Simulation summary

SiSn (Cm), -1% biaxial strain in the (100) plane by PBEsol → largest Si–ligand distance in the first coordination shell 2.673 Å, relative change in the (100) interplanar spacing 0.519 %
SnGe₃Si₂N₈ (Imm2), -1% biaxial strain in the (001) plane by PBEsol → largest Si–ligand distance in the first coordination shell 1.949 Å, relative change in the (001) interplanar spacing 0.976 %
HfTi₃Si₄ (Pmmm), -0.75% uniaxial strain along [001] by PBEsol → largest Si–ligand distance in the first coordination shell 2.898 Å, average Poisson strain 0.294 %
Ni2Pt2GeSi3 (Pm), +1.6% uniaxial strain along [010] by PBE → largest Si–ligand distance in the first coordination shell 2.867 Å, average Poisson strain -0.612 %
SnGeSi₂O₈ (C2), -1% biaxial strain in the (010) plane by r2SCAN → largest Si–ligand distance in the first coordination shell 1.627 Å, relative change in the (010) interplanar spacing 0.435 %
SiGe5N8 (Pm), +1.2% biaxial strain in the (001) plane by PBEsol → largest Si–ligand distance in the first coordination shell 1.802 Å, relative change in the (001) interplanar spacing -1.005 %
C54 TiSi2 (Fddd), at 3 GPa by r2SCAN → largest Si–ligand distance in the first coordination shell 2.771 Å, (V − V0)/V0 -1.940 %
Ge₂SiN₄ (P2₁/m), +2% uniaxial strain along [100] by PBEsol → largest Si–ligand distance in the first coordination shell 1.773 Å, average Poisson strain -0.592 %